DFT results

| Compound | Space group | System | Method | Remark | Result | expt. |
|---|---|---|---|---|---|---|
| SnZrLaKO6 | I4/mmm | - | PBE | - | shear modulus (Hill average) 82.91 GPa; Young's modulus (Hill average) 210.3 GPa; highest zone-centre vibration of the computed cell 785.2 cm⁻¹ | - |
| AlGaP2 | R3m | neutral aluminum on the phosphorus site (Al_P) (next to 3 Ga and 1 P), 28-atom cell, from the pure elements | r2SCAN+rVV10 | - | defect formation energy 2.20 eV | - |
| WSSe | P-3m1 | sheet, 2 layers | r2SCAN | - | hole mass (harmonic mean over directions) 0.788 m_e | - |
| SnSi11 | P-4m2 | neutral silicon vacancy defect (Vac_Si) (site 6 of 6), 24-atom cell, Sn-rich | PBEsol | - | defect formation energy 3.23 eV | - |
| clausthalite (lead selenide) | - | (110) slab, 6.6 Å film | r2SCAN+rVV10 | doubtful: it includes the strain energy of another functional's geometry | surface energy 0.74 J/m2 | - |
| In2GaAl2P5 | R3m | (11-20) surface, 8.0 Å film | r2SCAN | - | ionization energy 5.72 eV | - |
| Cu4NaSO3 | P3m1 | - | WC | doubtful: it includes the strain energy of another functional's geometry | energy of formation -0.43 eV/atom | - |
| BiRh2 | Fm-3m | substitutional lead impurity at the bismuth site (Pb_Bi), 1 in 8 | PBEsol | - | substitution energy 0.56 eV | - |
| Al3GaAs4(010) surface | Cm | 9.9 Å film | LDA | - | surface energy 0.80 J/m2 | - |
| Li2TaNbO6 | R3 | neutral Nb vacancy, 40-atom cell | RPBE | - | largest spin moment on one atom 0.950 μB | - |
| HfZr2TiSe8 | P2/m | sheet, 1 layer | rev-vdW-DF2 | - | cleavage energy 0.33 J/m2 | - |
| LiAuF6 (lithium hexafluoroaurate) | R-3 | substitutional nickel impurity at the gold site (Ni_Au), 1 in 4 | PBEsol+U | - | net spin moment of the cell 1 μB; largest spin moment on one atom 0.113 μB | - |
| Al3Ga2Sb5 | C2 | substitutional silicon impurity at the gallium site (Si_Ga), 1 in 6 | r2SCAN | - | lattice constant a 13.79 Å; lattice constant b 6.178 Å; lattice constant c 9.754 Å; mean distance from the doped site to its 4 nearest neighbours 2.642 Å; change in volume per atom 0.617 % | - |
| SnCdSb2 | R3m | - | PET-OMat-S (machine-learned potential) | - | lowest optical phonon at the zone centre (negative if imaginary) 20.47 cm⁻¹ | - |
| ScTaAl2 | Pmn21 | (100) surface, 7.6 Å film | PBEsol | - | density of states within about 0.2 eV of the Fermi level 0.843 states/eV per atom | - |
| Al2Sc3N5(010) surface | Immm | 8.9 Å film | PBEsol | doubtful: it includes the strain energy of another functional's geometry | surface energy 1.20 J/m2 | - |
| Ta3CN2(010) surface | Cm | 8.9 Å film | r2SCAN | - | density of states within about 0.2 eV of the Fermi level 0.380 states/eV per atom | - |
| BAs (boron arsenide) | P63/mmc | isolated sheet, 1 layer | rev-vdW-DF2 | - | mean distance to the nearest neighbour 1.956 Å; height between the outermost atoms 0.000 Å; lattice constant a 3.388 Å | - |
| IrRu(11-20) surface | R-3m | 8.1 Å film | PBE | - | calculated band gap 0.00 eV | - |
| NiPdSi | P-62m | substitutional germanium impurity at the silicon site (Ge_Si) (next to 3 Ni and 6 Pd), 11.1% Ge | r2SCAN | - | density of states within about 0.4 eV of the Fermi level 0.269 states/eV per atom | - |
| orthorhombic ruthenium diboride | - | - | PBEsol | - | density of states within about 0.4 eV of the Fermi level 0.257 states/eV per atom | - |
| Hf2CN | P4/mmm | - | PET-OMAD-S (machine-learned potential) | - | volume 11.8 Å³/atom | - |
| WMoN2 | P3m1 | B substituting for N (site 3 of 4), 6.25% B | PBE | - | lattice constant a 2.870 Å; lattice constant c 11.52 Å; mean distance from the doped site to its 6 nearest neighbours 2.195 Å; change in volume per atom 0.576 % | - |
| Al2O3 (aluminum oxide) | R-3 | (11-20) slab, 7.2 Å film | PBEsol | - | electron affinity 3.72 eV | Al2O3 (phase not stated): electron affinity = 1 eV |
| Sn3S4Se2 | Cm | - | PBE+D3(BJ) | - | hole mass (harmonic mean over directions) 1.111 m_e | - |
| MoVS2Se2 | P-6m2 | - | PBE+D3(BJ) | - | lattice constant a 3.208 Å; lattice constant c 12.24 Å | - |
| AlN (aluminum nitride) | - | isolated sheet | LDA | - | highest zone-centre vibration of the computed cell 893.0 cm⁻¹ | - |
| Li4SSe(11-20) surface | R-3m | 4.2 Å film | HSE06 | - | ionization energy 5.84 eV | - |
| SnPb2S2Se(11-20) surface | P3m1 | 6.4 Å film | r2SCAN | - | calculated smallest direct gap 0.868 eV | - |
| AlGaAsP | I212121 | - | PBE | - | calculated band gap 1.32 eV | - |
| Mo3WS8 | Pmm2 | neutral sulfur vacancy defect (Vac_S) (site 2 of 4), 24-atom cell | HSE06@PBE | - | calculated widest gap near the Fermi level 0.839 eV; calculated gap between filled and empty levels 0.839 eV | - |
| Al10MoW | P312 | substitutional mercury impurity at the aluminum site (Hg_Al) (site 4 of 5), 1 in 30 | optB88-vdW | - | density of states within about 0.4 eV of the Fermi level 0.203 states/eV per atom | - |